In experiments on LiCrS2 (phase not stated) at ambient pressure, the ordered moment is 2.26 μB (for Cr, 4.2 K).
Task: estimate the GGA-PBEsol result for lithium chromium sulfide (LiCrS<sub>2</sub>) [#12] (under 6 GPa).
Answer: maximum site-projected spin moment 2.567 μB

Task: estimate the LDA result for copper tin zinc oxide (Cu<sub>2</sub>Sn<sub>3</sub>ZnO<sub>6</sub>) [#99] (remark: doubtful: it includes the strain energy of another functional's geometry).
Answer: formation energy per atom -1.25 eV per atom